First-principles data

When PbIn$_2$MgCl$_6$ (space group R3, No. 146) is calculated with TASK, the average electron effective mass is 1.37 m_e.
We ran rMS-RPBEl on Hf4PtCo (space group P4/mmm) and found that its calculated band gap E$_g$ is 0.00 eV.
We ran PBEsol on Mg$_4$CdSTe$_4$ (space group Imm2, No. 44) and found that its ΔH$_f$ is -0.81 eV/atom.
When Ga$_2$Zn$_2$Ca$_2$Sr (space group R$\bar{3}$m, No. 166) is calculated with r²SCAN, the ΔH$_f$ is -0.42 eV/atom.
When Zr$_2$Nb$_3$Sc (space group P$\bar{6}$2m, No. 189) is calculated with r²SCAN-L, the ΔH$_f$ is 0.22 eV/atom.
When SrCaF2 (space group R-3m) is calculated with LDA (remark: doubtful), the average Fermi velocity is 2.807 10⁵ m/s.
When Sn$_5$AlFe$_4$Mn$_2$ (space group Immm, No. 71) is calculated with r²SCAN, the magnetic moment per atom is 1.18 μ_B/atom.
When Ag$_2$CaBaAs$_2$ (space group P$\bar{3}$m1, No. 164) ((11$\bar{2}$0) plane strained biaxially by +1%) is calculated with r²SCAN, the total energy per atom referenced to zero strain is 1.608 meV per atom and the avg. in-plane stress (+ = tension) is 1.010 GPa.
When TaHfCS (space group P$\bar{6}$m2, No. 187) is calculated with PBEsol+SOC (remark: doubtful: it includes the strain energy of another functional's geometry), the ΔH$_f$ is -1.13 eV/atom.
We ran r²SCAN on Na2BrCl (space group Cmmm) and found that its ΔH$_f$ is -1.89 eV/atom.
We ran MACE-MPA-0 (machine-learned potential) on Fe$_2$Sr$_2$OS$_2$Cl$_2$ (space group I4/mmm, No. 139) and found that its lowest zone-centre optic mode frequency (negative when imaginary) is -64.79 1/cm.
We ran r²SCAN on monoclinic Zn4SSeTe2 (space group Cm) and found that its atomic volume is 24.8 Å³/atom.
We ran HSE06 on Zn$_2$Cd$_2$SSe$_3$ (space group Amm2, No. 38) and found that its a-axis lattice constant is 4.109 angstrom, its b is 8.267 angstrom, its lattice parameter c is 11.81 angstrom, its D$_{calc}$ is 5.170 g cm⁻³ and its average distance from each atom to its closest neighbor is 2.475 angstrom.
When ZnZr$_5$ (space group P$\bar{6}$2m, No. 189) is calculated with PET-MAD-S 1.6 (machine-learned potential), the C44 is 27.48 GPa, the Poisson's ratio ν$_H$ in the Hill approximation is 0.353, the polycrystalline longitudinal elastic wave velocity v$_l$ is 4.241 km s⁻¹, the transverse elastic wave velocity in the polycrystal is 2.019 km s⁻¹ and the Debye temperature from elastic constants is 242.2 K.
We ran r²SCAN on ZrTi2CuCd2 (space group I4/mmm) (on the lattice of ZrTi2CuIn2) and found that its average DOS within approximately ±0.4 eV of the Fermi level is 0.762 states/eV per atom, its spin polarization near E$_F$ is 13.44 % and its maximum atom-resolved spin moment is 1.156 μB.
We ran SevenNet-l3i5 (machine-learned potential) on Rb2AuCl (space group R-3m) and found that its atomic volume is 40.3 Å³/atom.